We ran DFT (r2SCAN) on Ba4AgP (P2/m) and found that its density of states within about 0.2 eV of the Fermi level is 0.807 states/eV per atom.
When Zr3Ir2PdZnIn2 (Amm2) is calculated with DFT (PBEsol), the density of states within about 0.2 eV of the Fermi level is 0.571 states/eV per atom.
We ran MS0 on Nb5CoSi2 (P-4m2) and found that its density of states within about 0.2 eV of the Fermi level is 0.636 states/eV per atom.
When ZrCuGe2 (P4/nmm) is calculated with SCAN, the density of states within about 0.2 eV of the Fermi level is 0.395 states/eV per atom.